DFT results

Crystal & Space group & Case & Method & Remark & Result \\
\hline
Cr5Si3 & I4/mcm & dilute Ir solute & DFT (r2SCAN) & it replaces Cr & dissolution energy at saturation 0.83 eV; change in volume on solute incorporation 3.6 Å³ per solute atom; magnetic moment m of the solute 0.1 μB \\
SrIn₄ & #139 & dilute limit of Sn doping & DFT (r2SCAN) & it replaces In & dissolution energy at saturation 0.30 eV; change in volume on solute incorporation 5.7 Å³ per solute atom \\
VCr₂C & #63 & dilute O replacing C (O_C) & DFT (r2SCAN) & - & dissolution energy at saturation 3.84 eV; change in volume on solute incorporation 0.7 Å³ per solute atom \\
Nb₃Se₄ & #176 & dilute limit of Al doping & DFT (r2SCAN) & it replaces Nb & dissolution energy at saturation 1.07 eV; change in volume on solute incorporation 7.2 Å³ per solute atom \\
Y₂BiO₂ & #139 & dilute limit of Cu doping & DFT (r2SCAN) & it replaces Bi & dissolution energy at saturation 1.26 eV; change in volume on solute incorporation -5.6 Å³ per solute atom \\
α-ditantalum carbide & #164 & dilute limit of Si doping & DFT (r2SCAN) & it replaces C & dissolution energy at saturation 3.30 eV; change in volume on solute incorporation 10.5 Å³ per solute atom; strongest impurity–vacancy binding energy (vacancy on a neighbouring site) 0.18 eV \\
δ-tungsten monocarbide & - & dilute limit of Mn doping & DFT (r2SCAN) & it replaces W & dissolution energy at saturation 1.38 eV; change in volume on solute incorporation -4.2 Å³ per solute atom \\
Li₁₅Pd₄ & #220 & dilute limit of Si doping & DFT (r2SCAN) & it replaces Pd & dissolution energy at saturation 0.44 eV; change in volume on solute incorporation 0.7 Å³ per solute atom \\